First-principles data

gaseous TeMe(SiH3), name: methyl(silyl)tellurium
functional: ωB97M-V//ωB97X-D3(BJ)
Te 5p share of the extra electron's orbital in the fragmented anion: 88 %
C 2p share of the extra electron's orbital in the fragmented anion: 6 %
root-mean-square radius of the extra electron's orbital in the fragmented anion: 2.0 Å